Calculated properties

bare Mo(110) versus amorphous Si3N4 with 4.3 NH2 and 4.3 NH per nm², initial uptake of Mo(CO)6 after the inhibitor benzotriazole (100 Pa; a full layer wherever it stays), precursor at 10 Pa
functional: transition-state theory on r2SCAN+rVV10 (no better than guessing on published processes)
remark: this method missed its lab check on sticking probabilities; first steps on ideal surfaces, not a film's selectivity; one patch of a glass that a learned potential made; the limits are for a further step that takes 1 s or no time; the slab has a lower form; this approach missed its lab check on selectivity; uptake on Mo(110) is rough
lower limit of log10 r_uptake(Mo(110)) − log10 r_uptake(Si3N4) at 350 °C: 11.4
upper limit of the common logarithm of the uptake rate on Mo(110) divided by that on Si3N4, 350 °C: 13.7